Computed values

[DFT-r2SCAN] Ti5Fe3 (P4/mmm): mean interband ε2 from 800 to 2500 nm = 31